{"formula": "hydrogen", "sg": "Cmmm", "case": "+0.75% shear strain between [010] and [100]", "xc": "HSE06@PBE", "calculated min. direct gap [eV]": 10.35, "lab value": "unstrained H2 (solid, P63/mmc): band gap = 15.0 eV (solid molecular hydrogen)"}
{"formula": "ordered Hf₀.₂₅Ti₀.₇₅O₂", "sg": "C2/m", "case": "+3.6% biaxial strain in the (001) plane", "xc": "PBE", "calculated min. direct gap [eV]": 1.822}
{"formula": "ordered Ga₀.₇₅Sc₀.₁₂₅In₀.₁₂₅N", "sg": "R3̄m", "xc": "PBEsol", "calculated min. direct gap [eV]": 0.822}
{"formula": "Ge4SSe2Te", "sg": "Pm", "case": "-3% uniaxial strain along [010]", "xc": "r²SCAN+rVV10", "calculated min. direct gap [eV]": 1.016}